Computed values

Q: What does r²SCAN give for an In atom (bonded to 5 O at 2.06 to 2.23 Å) in low-density a-InGaZnO4 (ρ = 5.24 g/cm³) (pristine, quenched model 1) (remark: such values missed their lab check, which had only other elements; a learned potential made the glass)?
A: The ¹¹⁵In NMR quadrupolar coupling parameter C_Q is 200 MHz and the asymmetry parameter η of the electric field gradient tensor is 0.46.